PbFCl-type LaSF / LDA / formation energy per atom -3.3 eV/atom
wurtzite-kesterite SnZnAg2S4, +1.5% (001) biaxial strain / N12 / mean atomic volume 23 Å3/atom
Zn3Pd3Sc4Mg2 [Imm2, #44] / r2SCAN / mean density of states in a window of roughly ±0.4 eV centred on EF 0.545 states/eV per atom / mixing enthalpy with respect to Fm-3m Sc2PdZn and Fm-3m Mg2PdZn -20.30 meV atom⁻¹
NiAs-type MgTe [P6_3/mmc, #194], +0.5% (0001) biaxial strain / AM05 / lowest zone-centre optic mode frequency (negative when imaginary) 93.11 1/cm / ⟨ε∞⟩ 9.039 / long-wavelength index of refraction (isotropic average) 3.006 / optical birefringence (extraordinary minus ordinary) 0.022